Simulation summary

[transition-state theory on HSE06-D3(BJ)//r2SCAN+rVV10] hydroxylated α-cristobalite SiO2(101) (single silanols, 4.9 OH/nm²), reaction B-O-H* + GaMe3 → B-O-GaMe2* + CH4 (next cycle's ligand exchange; following O-H* + BCl3 → O-BCl2* + HCl and then O-BCl2* + H2O → O-BCl(OH)* + HCl and then O-BCl(OH)* + H2O → O-B(OH)2* + HCl; the grafted B is bonded to one O of the surface), lateral cell size 1.63 nm² (remark: r2SCAN+rVV10 missed its lab check on barriers): log10 of the first-order rate constant in s⁻¹ for barrier crossing from the adsorbed state at 300 °C = 4.1, log10 of the first-order rate constant in s⁻¹ for barrier crossing from the adsorbed state at 400 °C = 5.4
[transition-state theory on HSE06-D3(BJ)//r2SCAN+rVV10] β-Si3N4(0001) with respective NH2 and NH surface densities of 6.0 and 6.0 nm⁻², reaction N-H* + AlMeCl2 → N-AlCl2* + CH4 (first ligand exchange), lateral cell size 1.50 nm² (remark: r2SCAN+rVV10 missed its lab check on barriers): log10 of the first-order rate constant in s⁻¹ for barrier crossing from the adsorbed state at 100 °C = -7.4, log10 of the first-order rate constant in s⁻¹ for barrier crossing from the adsorbed state at 200 °C = -3.0, log10 of the first-order rate constant in s⁻¹ for barrier crossing from the adsorbed state at 300 °C = -0.1, log10 of the first-order rate constant in s⁻¹ for barrier crossing from the adsorbed state at 400 °C = 2.0
[transition-state theory on RPBE//r2SCAN+rVV10] (2×1)-reconstructed Si(100) surface with one NH2/H pair on every dimer and all NH2 on the same side of the row, etch step (*Si)2(*SiH)Si(NH2) + HCl(g) → (*Si)2SiCl(NH2) + *SiH2 (HCl breaking the Si-Si dimer bond), 1.18 nm² slab model (remark: r2SCAN+rVV10 missed its lab check on barriers; a higher saddle may lie on the way; a proton is already shared or passed in the adsorbed state): base-10 logarithm of the first-order rate constant in s⁻¹ for reaction of the adsorbed reactant at 25 °C = -6.7